Computed values

Compound  Symmetry  Case  observed  Method  Remark  ΔEf [eV/atom]
cubic MgHfPtZn  F-43m  -  -  MACE-MPA-0 (machine-learned potential)  -  -0.6
tetragonal FeCoSi2  P4/mmm  -  -  RPA@PBEsol  doubtful: it includes the strain energy of another functional's geometry  -0.2
YBiO2Se  Cmcm  -  -  revTPSS  doubtful: it includes the strain energy of another functional's geometry  -2.1
RbK2I3  P-3m1  -  -  vdW-DF  -  -2.0
hexagonal bismuth selenobromide  P63mc  -  -  r²SCAN+D4  -  -0.7
HfGe5N8  I-4  -  -  r²SCAN  -  -0.3
rhombohedral CdZnSn2O6  R3  -  -  GGA-PBEsol  -  -1.5
orthorhombic Mg2In  Immm  -  -  DFT-LDA  doubtful: it includes the strain energy of another functional's geometry  -0.1
monoclinic LaAg3Zn  Cm  -  -  DFT-LDA  doubtful: it includes the strain energy of another functional's geometry  -0.2
monoclinic InAl2P2As  Cm  -  -  r²SCAN+D3(BJ)  doubtful: it includes the strain energy of another functional's geometry  -0.6
rhombohedral Cu3AsSeS3  R3m  -  -  DFT-LDA  -  -0.3
tetragonal Li8Al  I4/mmm  -  -  SevenNet-l3i5 (machine-learned potential)  doubtful: it relaxed to a cell whose proportions differ from the given one's by over 8%  -0.1
full-Heusler Sr2AuBi  -  -  -  SOGGA  -  -0.8
orthorhombic Li2CdGeS2Te2  Fmm2  -  -  HSE  -  -0.8
ZnIr2Sn2  P-3m1  -  -  RPA@r²SCAN  -  -0.3
monoclinic CdI2Cl  C2  -  -  GGA-PBEsol  -  -0.7
tetragonal SrPb2SnO  P4/mmm  -  -  DFT-LDA  -  -1.0
tetragonal Al4Si  I4/m  -  -  HSE  -  0.1
cubic TiCu4Al  F-43m  -  -  PET-MAD-S 1.6 (machine-learned potential)  -  -0.2
monoclinic Cs2SnGeF2Br4  Pm  -  -  vdW-DF2  -  -1.9
Ti4IrAu  P4/mmm  -  -  r²SCAN-L  -  -0.5
Cs2Li2SeTe  P4mm  -  -  HSE  -  -1.2
β-GaSe  P63/mmc  started as P63/mmc  GaSe (phase not stated): formation enthalpy -146.4 kJ/mol (298 K)  PBEsol+D3(BJ)  doubtful: it includes the strain energy of another functional's geometry  -0.5
monoclinic Sc3Se2S2  C2/m  -  -  vdW-DF-C09  doubtful: it includes the strain energy of another functional's geometry  -2.1
Cd4Br3Cl5  Pm  -  -  r²SCAN+D4  -  -1.3
cubic TaMo3  Fm-3m  -  -  WC  -  -0.1
cubic Hg3Te2Cl2  I213  -  -  WC  doubtful: it includes the strain energy of another functional's geometry  -0.4
monoclinic MgCu2SnSe3Te  Cm  -  -  HSE  -  -0.6
rhombohedral Pt2Co3  R-3m  -  -  GGA-PBEsol  -  0.0
orthorhombic SrCaPb2O6  Pmc21  -  -  r²SCAN  -  -1.9
rhombohedral KBa2AgBr6  R3  -  -  mBEEF  doubtful: it includes the strain energy of another functional's geometry  -2.0
triclinic Ag4Pb2S2Te3Se  P1  -  -  DFT-LDA  -  -0.1